Calculated properties

## S2ScTl [P63/mmc]
GGA-PBE results
E_f: -1.4 eV/atom

## Pb2Rb2S3 [I213]
a learned potential, which relaxed it where DFT didn't results
MLIP-relaxed volume: 34.86 Å³/atom
ML-potential formation energy at its own relaxed geometry: -0.820 eV/atom
energy relative to competing phases after MLIP-only relaxation: 40 meV per atom